DFT (r2SCAN) gives Ti6FeRh (space group I4/mmm) a saturation magnetization of 0.058 T and a spin polarization at the Fermi level of -1 %.
DFT (r2SCAN) gives CeRu3Si2 (space group P6/mmm) a saturation magnetization of 0.051 T and a spin polarization at the Fermi level of 33 %.
r2SCAN+U predicts that KBaMoF6 (space group P-31c) has a saturation magnetization of 0.22 T.
r2SCAN+U gives Li3MnV4O12 (space group P1) a saturation magnetization of 0.29 T.
DFT (r2SCAN) gives Ti3CoIr2 (space group P4/mmm) a saturation magnetization of 0.11 T and a spin polarization at the Fermi level of -2 %.
r2SCAN+U predicts that Sr2NiSbO6 (space group C2/m) has a saturation magnetization of 0.095 T and a spin polarization at the Fermi level of 99 %.
r2SCAN+U gives CaCrF6 (space group R-3) a saturation magnetization of 0.20 T.
DFT (r2SCAN) predicts that Cu3MnS4 (space group Pmn21) has a saturation magnetization of 0.16 T and a spin polarization at the Fermi level of 92 %.